Simulation summary

beta-gallia (space group C2/m), Ga vacancy defect next to Be on the Ga site, charge -1, spin 1/2, on the Ga site with 4 O at a mean 1.84 Å and the Ga site with 6 O at a mean 2.00 Å, about C1 symmetry, nucleus: Ga with 4 O at 1.80 to 1.97 Å, 2.78 Å from the atom with the most spin; r2SCAN on HSE06 geometries (remark: this charge is never the stable one; the ground state is unsure; the isotropic part lacks core polarization; in a test radical the isotropic part was over 25% off the all-electron value); ⁶⁹Ga isotropic hyperfine coupling: -55.5 MHz; dipolar hyperfine coupling T(⁶⁹Ga) (A∥ = A_iso + 2T): 1.87 MHz
α-gallium mononitride, O on the N site next to Li on the Ga site, charge +1, spin 1, about C1 symmetry, nucleus: Ga with 4 N at 1.93 to 1.95 Å, 1.95 Å from the atom with the most spin, the 2nd highest in isotropic coupling's size of 3 such; hybrid DFT (HSE06) (remark: the isotropic part lacks core polarization); ⁶⁹Ga isotropic hyperfine coupling: -51.3 MHz; dipolar hyperfine coupling T(⁶⁹Ga) (A∥ = A_iso + 2T): 0.78 MHz
zinc-blende GaP (space group F-43m), W on Ga's site, charge +1, spin 1, about Td symmetry, nucleus: Ga with 4 P at 2.35 to 2.40 Å, 3.89 Å from the atom with the most spin, mean of 12 alike; DD-PBE0 on HSE06 geometries (remark: the isotropic part lacks core polarization); ⁶⁹Ga isotropic hyperfine coupling: 60.6 MHz; dipolar hyperfine coupling T(⁶⁹Ga) (A∥ = A_iso + 2T): 3.83 MHz
ZB gallium monoarsenide, Ga-on-As antisite next to C on the As site, charge 0, spin 1/2, about Cs symmetry, nucleus: Ga with 4 As at 2.45 to 2.48 Å, 6.04 Å from the atom with the most spin, mean of 2 alike; DD-PBE0 on HSE06 geometries (remark: probably depends on the cell's size; the isotropic part lacks core polarization); ⁶⁹Ga isotropic hyperfine coupling: 15.7 MHz; dipolar hyperfine coupling T(⁶⁹Ga) (A∥ = A_iso + 2T): 4.37 MHz